Formula & Symmetry & System & Theory & Remark & Result \\
\hline
Ru & P6_3/mmc, no. 194 & Ga solute–vacancy exchange jump into a neighboring Ru site, jump vector (1, 1, 0) in fractional coordinates, jump length 2.7 Å & LAK + a wind-force scattering model & the same calculation in r2SCAN missed its lab check; its sign is often wrong in transition metals & electron-wind coefficient K, the wind's effective charge times the resistivity (negative if pushed along the electron flow) (current along the jump) 64 μΩ cm \\
gas-phase electron-impact dissociative ionization e + PtO3 → PtO2⁺ + O + 2e & - & - & ωB97M-V//ωB97X-D3(BJ) & not checked against measurements; unsure, as CCSD(T) disagrees; spin-contaminated & thermochemical threshold energy at 0 K 13.65 eV \\
amorphous InGaZnO4 of low density (4.75 g/cm³) & - & Zn atom (bonded to 4 O; 3.75 Å from the defect) at an O vacancy (charge 0; the missing O was bonded to 2 Ga and 1 Zn; nearest metals Ga at 2.1 Å, Ga at 2.4 Å, Zn at 2.6 Å, In at 3.6 Å and In at 3.6 Å) & r2SCAN & such values missed their lab check; a learned potential made the glass & quadrupole coupling C_Q of ⁶⁷Zn 26.7 MHz; field-gradient asymmetry η 0.88 \\
gaseous c-C4H3F5 & - & name: 1,1,2,2,3-pentafluorocyclobutane & r2SCAN-D4//ωB97X-D3(BJ) & - & adiabatic ionization energy 10.00 eV \\